DFT results

| Compound | Symmetry | Method | Magnetization M [μ_B/atom] |
|---|---|---|---|
| KCo₂As₂ | I4/mmm | DFT-r2SCAN | 0.0 |